DFT results

At the HSE06 (relaxed in HSE06) level, amorphous InGaZnO₄ containing an O_i defect (peroxide configuration when the defect charge is 0, one O coordinated by Zn (1.94 Å) and In (2.19 Å), the other by three In (2.16, 2.20, 2.30 Å)) (remark: a learned potential made the glass; not checked against measurements, and a related check on crystals missed; one site in one model) shows an effective correlation energy U of -0.55 eV.